Simulation summary

InP (space group F-43m) (under a constant hydrostatic pressure of 8 GPa, in tension along [100], other stresses relaxed, stress and strain counted from the hydrostatic state) was studied in r2SCAN meta-GGA, where its enthalpy change ΔH at a tensile strain of 15% equals 113.0 meV/atom and its enthalpy change ΔH at a tensile strain of 17.5% equals 156.9 meV/atom.